Computed values

Within HSE, Cu5AgAl6Si11P20Se4 (P1) is found to have a volume per atom of 19.3 Å³ per atom. ZrTaSiBO₈ (I4̄m2) was studied in r²SCAN, where its ε_elec from r2SCAN equals 4.40. Within AMSET without the carriers' screening of phonons (r²SCAN's bands fitted to HSE06's, with spin-orbit coupling), NaGaBiSb₃ (Pnma) (temperature: 600, bands: hse06, carriers: electrons, doping: 19) is found to have a relative contribution of polar optical phonons to electron scattering in the pure crystal at 600 K of 79 %, a Fröhlich scattering rate for electrons in the pristine material at 600 K of 38.1 per ps, an n-type electrical conductivity from AMSET at a carrier density of 10¹⁹ cm⁻³ and T = 600 K of 184 S/cm and a thermoelectric power from AMSET for 10¹⁹ electrons/cm³ at 600 K of -281 μV/K. Within r²SCAN, K₂H (P3̄m1) is found to have a density of 1.17 g/cm³, a formation energy with respect to competing phases of 78 meV/atom, a crystal binding energy relative to isolated atoms of 1.46 eV per atom and a density of states at the Fermi level of 0.27 per eV per atom.